Calculated properties

r2SCAN predicts that La2IrSi (lanthanum iridium silicide) (P2_1/m, no. 11) has a density of states at the Fermi level with spin-orbit coupling of 0.79 per eV per atom and an atomization energy per atom with SOC of 5.51 eV atom⁻¹.

r2SCAN predicts that the Pd-Cu-Au compound Pd3Cu2Au4 (C2/m, no. 12) has a density of states at the Fermi level with spin-orbit coupling of 0.29 per eV per atom.